revPBE+D3(BJ) predicts that Sr_Rb (site 1 of 2) in Rb2SBr3I3 (#160) (x_Sr = 25%) has a calculated occupied-unoccupied gap of 0.000 eV.
GGA-PBEsol gives Th2Cu (#140) a near-Fermi-level density of states (DOS, window half-width ≈ 0.2 eV) of 1.113 states/eV per atom.
GGA-PBE predicts that the (100) surface of γ-TiCu (#129) (t_film = 6.2 Å) has an E_surf of 2.01 J m-2.
PET-OMAD-S (machine-learned potential) gives HgZnSnSeS3 (P1) a transverse acoustic velocity v_T in polycrystalline form of 1.786 km s⁻¹ and a Θ_D (elastic) of 203.6 K.
GGA-PBE predicts that the (100) surface of palladium diselenide (#205) (t_film = 9.3 Å) has a ⟨d_NN⟩ of 2.475 angstrom, a height difference between the highest and lowest nuclei in the film of 7.868 angstrom and a min. internuclear distance of 2.402 angstrom.
RPBE gives the (010) surface of WMoSi4 (Cmmm) (7.8 Å film) (remark: doubtful: it includes the strain energy of another functional's geometry) an E_surf of 2.29 J m-2.
LDA gives the (100) surface of LaAgAl3 (#107) (t_film = 13.1 Å) (remark: doubtful: it includes the strain energy of another functional's geometry) an E_surf of 1.37 J m-2.
WC predicts that a (001) film of LaTe (about 10 Å thick) has a near-Fermi-level density of states (DOS, window half-width ≈ 0.2 eV) of 0.534 states/eV per atom.
SevenNet-0 (machine-learned potential) predicts that AlIn2GaP3As (#8) has a maximum phonon frequency at Γ (simulation cell) of 386.2 cm^-1 and a mixing energy relative to In3GaP3As and Al3GaP3As in the Cm structure of -2.729 meV atom⁻¹.
HSEsol predicts that Sr6In12PbAs11 (#157) (remark: doubtful: the moment doesn't fit the electron count, so bands are partly filled on this k-mesh) has a calculated occupied-unoccupied gap of 0.000 eV and a highest spin moment of any atom of 0.080 μ_B.
GGA-PBEsol gives the (100) surface of FeSnAs (#31) (t_film = 6.0 Å) (remark: doubtful) a near-Fermi-level density of states (DOS, window half-width ≈ 0.2 eV) of 1.022 states/eV per atom.
GGA-PBEsol predicts that ordered Al0.75Ga0.25As (#215) has a maximum phonon frequency at Γ (simulation cell) of 371.9 cm^-1.
r²SCAN gives Lu_Ca in cesium calcium hydride (#166) (-1% biaxial strain in the (111) plane (indexed on the ordered cell), 1 in 7) a calculated largest spacing between adjacent energy levels near the Fermi level of 3.311 eV and a calculated occupied-unoccupied gap of 0.000 eV.
GGA-PBE gives ZrTiPt2Si4 (#6) an E_f of -0.53 eV atom⁻¹.
EAM (force field) predicts that the (110) surface of TiNi2Al (Fm-3m) (8.3 Å film) has an E_surf of 1.38 J m-2.
GGA-PBE gives the (11-20) surface of NaCuAs (P63/mmc) (4.1 Å film) a ⟨d_NN⟩ of 2.511 angstrom, a height difference between the highest and lowest nuclei in the film of 2.880 angstrom and a min. internuclear distance of 2.271 angstrom.
GGA-PBE gives the (100) surface of rutile hafnia (#136) (t_film = 9.7 Å) an ionisation energy of 7.70 eV.
vdW-DF2 gives TeSe (#3) a V/N of 34.6 A^3/atom.
PBE+D3(BJ) predicts that an ultrathin sheet of HgSiCSe (#160) (1-layer-thick film) has a ⟨d_NN⟩ of 2.071 angstrom, a thickness between the outermost atoms of 3.291 angstrom and a cell length a of 3.806 angstrom.
r²SCAN gives NiTeSe (P3m1) a near-Fermi-level density of states (DOS, window half-width ≈ 0.2 eV) of 0.441 states/eV per atom and an average Fermi velocity of 5.604 10⁵ m/s.
rev-vdW-DF2 gives an ultrathin sheet of SnSSe (#12) (1-layer-thick film) (remark: doubtful) an electron band mass of 0.34 m₀.
LAK predicts that δ′-niobium nitride (#194) has a near-Fermi-level density of states (DOS, window half-width ≈ 0.4 eV) of 0.169 states/eV per atom.
GGA-PBEsol predicts that LaAu3SiAl (#10) has a calculated band gap of 0.00 eV.
GGA-PBEsol gives C_i^0 in Fe3Co2Al (#123) (24 atoms/cell) a maximum host-atom displacement of 0.369 angstrom.
rev-vdW-DF2 gives As_S (3-fold site) in antimony sulfide (#166) (1 out of 21) a cell length a of 3.913 angstrom, a unit-cell parameter c of 27.37 angstrom, an avg. dopant–NN distance (3 neighbors) of 2.767 angstrom and a relative change in volume per atom of -0.442 %.
PBE+D3(BJ) predicts that a sheet of H4MgCdO4 (C2/m) (2 layers) has an ionisation energy of 4.10 eV.
GGA-PBEsol predicts that N_O (next to 1 Al and 2 Ga) in GaAlO3 (#4) (x_N = 5.56%) has a net spin magnetic moment per cell of 0.999 μ_B and a highest spin moment of any atom of 0.539 μ_B.
GGA-PBEsol gives the (11-20) surface of AuAlTe2 (R3m) (6.7 Å film) a WF of 4.81 eV.
GGA-PBEsol gives MgCd2Zn3O6 (#146) a V/N of 13.1 A^3/atom.
PBE+D3(BJ) gives I-AuBr (I41/amd) a mean clamped-ion dielectric constant of 5.643 and a directionally averaged long-wavelength refractive index of 2.376.
PET-MAD-S 1.6+D3(BJ) (machine-learned potential) predicts that W2MoSi3Ge3 (#5) has a V/N of 13.9 A^3/atom.
PET-OMat-S (machine-learned potential) predicts that FeCu5PtNi (#38) has an arithmetic mean of the Voigt and Reuss shear moduli of 55.79 GPa, a VRH Young's modulus of 149.9 GPa, a maximum phonon frequency at Γ (simulation cell) of 251.2 cm^-1, a mixing energy relative to Fe6PtNi and Cu6PtNi in the P-6m2 structure of 25.36 meV atom⁻¹, a polycrystalline Poisson's ratio ν (Hill average) of 0.343 and a polycrystalline longitudinal sound velocity of 4.701 km s⁻¹.